First-principles data

With DFT (r2SCAN), we obtain for Zn3V2O8 in R-3m a hole mass (harmonic mean over directions) of 1.370 m_e, a shear modulus (Hill average) of 53.22 GPa, a Young's modulus (Hill average) of 141.5 GPa, an elastic constant C11 of 200.5 GPa, an elastic constant C12 of 100.0 GPa and an elastic constant C13 of 100.1 GPa.
Calculations on the (100) surface of NbW8 in I4/mmm (19.0 Å film) with DFT (r2SCAN) yield a mean distance to the nearest neighbour of 2.694 Å, a distance between the film's outermost nuclei of 17.46 Å and a shortest distance between two atoms of 2.533 Å.
Calculations on the PdLaGeN (100) surface in P4/nmm (thickness t = 7.9 Å) with EV93 yield a density of states within about 0.2 eV of the Fermi level of 0.547 states/eV per atom.
With DFT-PBEsol, we obtain for neutral antisite Co on the Al sublattice (site 1 of 2) in Al₂Co₅Ir in Amm2 (32 atoms/cell) a density of states within about 0.4 eV of the Fermi level of 1.240 states/eV per atom, a spin polarisation near the Fermi level of -52.54 %, a net spin moment of the cell of 30.48 μB and a largest spin moment on one atom of 1.577 μB.
Calculations on the InCuAgAu (112̄0) surface in P3m1 (thickness t = 7.5 Å) with hybrid DFT (HSE06) (remark: doubtful: it includes the strain energy of another functional's geometry) yield a surface energy of 0.59 J/m².
Calculations on Al₂Tl₂Li₄Se₃S₅ in P1 with B1WC yield a computed band gap of 2.74 eV.
Calculations on In₃RhCa₂ in P6₃/mmc with DFT-PBEsol yield an elastic constant C33 of 135.7 GPa, an elastic constant C44 of 44.36 GPa, a Poisson's ratio (Hill average) of 0.265, a longitudinal speed of sound in a polycrystal of 4.256 km/s, a transverse speed of sound in a polycrystal of 2.407 km/s and an elastic Debye temperature of 281.5 K.
Calculations on K substituting for Rb in RbNbOBr4 in C2 (1 in 4) with r2SCAN+rVV10 yield a substitution energy of 0.08 eV.
Calculations on La substituting for Hf in HfSe3 in P21/m (1 in 8) with rVV10 yield a density of states within about 0.4 eV of the Fermi level of 0.310 states/eV per atom.
With MACE-MPA-0 (machine-learned potential), we obtain for Fe4Co3PtNi2 in P4mm a volume of 12.1 Å³ per atom.
Calculations on Ge substituting for Ga (12-fold site) in YCu4Ga6 in P-6m2 (1 in 18) with PET-MAD-S 1.6 (machine-learned potential) yield a substitution energy of 0.59 eV.
With PET-OMat-S (machine-learned potential), we obtain for neutral B at an interstitial site in NbZr₃HfN₅ in R3m (relative to the pure elements, supercell of 30 atoms) a defect formation energy of 3.80 eV.
With PET-OMat-S (machine-learned potential), we obtain for FeLaCN in P4/nmm a volume of 12.2 Å³ per atom.
Calculations on the Ir₂HfY (110) surface in P4/mmm (thickness t = 9.1 Å) with WC yield a work function of 3.87 eV.
Calculations on neutral antisite vanadium on the Ti sublattice (12-fold site) in VTiCSi in Pmm2 (32 atoms/cell) with DFT (r2SCAN) yield a density of states within about 0.4 eV of the Fermi level of 0.581 states/eV per atom.
Calculations on Ta substituting for Nb in NbTe5 in Cmcm (1 in 6) with optB88-vdW (remark: doubtful: the cells may differ in a second way, such as a distortion that only some of them made, so their differences needn't come from the stated change) yield a density of states within about 0.4 eV of the Fermi level of 0.437 states/eV per atom.